Computed values

We ran DFT-HSE06 on a Si vacancy paired with a substitutional Se impurity (V_Si–Se_Si) in diamond cubic elemental silicon [Fd-3m] (charge -1, spin 1/2, about Cs symmetry, nucleus: Si with 4 Si at 2.37 to 2.43 Å, 2.43 Å from the atom with the most spin, mean of 2 alike) (remark: sensitive to the k-mesh) and found that its net unpaired spin inside the atomic Voronoi polyhedron is 0.065 electrons, its atomic s spin population ρs (PAW sphere) is 0.007 electrons, its atomic p spin population ρp (PAW sphere) is 0.016 electrons and its d-projected spin magnetization within the atom's PAW sphere is 0.003 electrons.
We ran DFT-HSE06 on Ti on Si's site next to a vacancy of C in 4H-SiC [P63mc] (4H polytype, charge -1, spin 1/2, on the hexagonal site of C and the quasi-cubic site of Si, about Cs symmetry, nucleus: Si with 4 C at 1.85 to 1.89 Å, 3.12 Å from the atom with the most spin, mean of 2 alike) and found that its net unpaired spin inside the atomic Voronoi polyhedron is 0.008 electrons, its atomic s spin population ρs (PAW sphere) is 0.001 electrons and its d-projected spin magnetization within the atom's PAW sphere is 0.002 electrons.
We ran r2SCAN on HSE06 geometries on Hf-site In (In_Hf) in monoclinic hafnium(IV) oxide [P2_1/c] (charge 0, spin 1/2, about C1 symmetry, nucleus: Hf with 7 O at 2.03 to 2.27 Å, 4.68 Å from the atom with the most spin) (remark: a lower, rearranged state exists) and found that its net unpaired spin inside the atomic Voronoi polyhedron is 0.002 electrons.
When Si-site Zn (Zn_Si) in β-trisilicon tetranitride (charge 0, spin 1, about Cs symmetry, nucleus: Zn with 4 N at 1.89 to 1.99 Å, part of the defect, 1.95 Å from the atom with the most spin) is calculated with PBEsol on HSE06 geometries, the net unpaired spin inside the atomic Voronoi polyhedron is 0.042 electrons.